First-principles data

Crystal	Symmetry	Case	Functional	Remark	Result
ScInS2	R3m	-	TM	-	formation energy -1.38 eV per atom
monoclinic Ca2MgB2O6	C2/m, No. 12	-	PET-OMat-S (machine-learned potential)	doubtful: the cell is unstable against strain in DFT	shear modulus (Hill average) 38.05 GPa; Young's modulus (Hill average) 102.1 GPa; Poisson's ratio (Hill average) 0.342; longitudinal speed of sound in a polycrystal 7.106 km/s; transverse speed of sound in a polycrystal 3.484 km/s; elastic Debye temperature 528.8 K
rhombohedral TeS2	R-3m, No. 166	-2% isotropic strain within the (0001) plane	DD-PBE0	doubtful: the step to a band edge, which was taken from another method's bands, may not hold here	theoretical band gap 0.77 eV
orthorhombic La2NiRhGe6	Amm2, No. 38	-	DFT-HSE06	-	formation energy -0.78 eV per atom